{"formula": "Ir1−xPtx (x = 0.508)", "sg": "#225", "case": "chemically disordered alloy", "xc": "r2SCAN", "ΔHf [eV atom⁻¹]": 0.1}
{"formula": "Cu2CdO4", "sg": "#88", "xc": "r2SCAN", "ΔHf [eV atom⁻¹]": -0.9}
{"formula": "(CaxSr1−x)2N (x = 0.75)", "sg": "#166", "case": "chemically disordered alloy", "xc": "r2SCAN+rVV10", "ΔHf [eV atom⁻¹]": -0.9}
{"formula": "BaxPb1−xTiO3 (x = 0.619)", "sg": "#99", "case": "chemically disordered alloy", "xc": "r2SCAN", "ΔHf [eV atom⁻¹]": -3.1}
{"formula": "In3Sc3WO12", "sg": "#148", "case": "chemically disordered alloy", "xc": "r2SCAN", "ΔHf [eV atom⁻¹]": -2.7}
{"formula": "Ba1.875Sr1.125GeO", "sg": "#62", "case": "chemically disordered alloy", "xc": "r2SCAN+rVV10", "ΔHf [eV atom⁻¹]": -1.6}
{"formula": "Cu2ScO4", "sg": "#88", "xc": "r2SCAN", "ΔHf [eV atom⁻¹]": -1.8}
{"formula": "GaCrNbO6", "sg": "P42nm", "xc": "r2SCAN", "ΔHf [eV atom⁻¹]": -2.4}
{"formula": "ZnSn0.25Si0.75P2", "sg": "I-42d", "case": "random alloy", "xc": "r2SCAN", "ΔHf [eV atom⁻¹]": -0.4}
{"formula": "AgSb", "sg": "#63", "xc": "r2SCAN+rVV10", "ΔHf [eV atom⁻¹]": 0.1}
{"formula": "WMoTe4", "sg": "#8", "xc": "r2SCAN+rVV10", "ΔHf [eV atom⁻¹]": -0.2}
{"formula": "Ni5O8", "sg": "#12", "xc": "r2SCAN+U", "ΔHf [eV atom⁻¹]": -0.9}
{"formula": "Lu2Ta2O7", "sg": "#227", "xc": "r2SCAN", "ΔHf [eV atom⁻¹]": -3.3}
{"formula": "Sr2GdO4", "sg": "#55", "xc": "r2SCAN", "ΔHf [eV atom⁻¹]": -3.0}
{"formula": "CuSc0.9Ga0.1O2", "sg": "R-3m", "case": "random alloy", "xc": "r2SCAN", "ΔHf [eV atom⁻¹]": -2.5}
{"formula": "Mn2Br3Cl", "sg": "#12", "xc": "r2SCAN+U+rVV10", "ΔHf [eV atom⁻¹]": -1.3}